Simulation summary

At the r2SCAN level, the Sr-Ag-Au-Zn compound Sr2AgAu6Zn (space group C2/m) shows an absorptive part of the interband relative permittivity at 3 eV of 6.2 and an absorptive part of the interband relative permittivity at 5 eV of 4.5.

According to r2SCAN, the Nb-Pt-Al compound NbPt5Al4 (space group Pmmm) has an absorptive part of the interband relative permittivity at 3 eV of 10 and an absorptive part of the interband relative permittivity at 5 eV of 8.6.